First-principles data

monoclinic Sr2VCl6 (No. 14) by r2SCAN+U+rVV10 -> V 3d electron count per atom (filled states) 3.7, centroid of the occupied V 3d PDOS (E_VBM = 0) -1.01 eV, Cl 3p electron count per atom (filled states) 5.7, centroid of the occupied Cl 3p PDOS (E_VBM = 0) -3.65 eV
orthorhombic LuNiO3 (No. 74) by r2SCAN+U -> O 2p electron count per atom (filled states) 5.0, O 2p-band center vs. EF (occupied states) -3.38 eV
Bi3Mn2O7 (Cm) by r2SCAN+U -> O 2p electron count per atom (filled states) 5.0, centroid of the occupied O 2p PDOS (E_VBM = 0) -3.75 eV
monoclinic Sr3Mg7In4 (No. 12) by r2SCAN -> In 5s electron count per atom (filled states) 1.7, In 5s-band center vs. EF (occupied states) -5.50 eV, In 5p electron count per atom (filled states) 3.7, In 5p-band center vs. EF (occupied states) -1.61 eV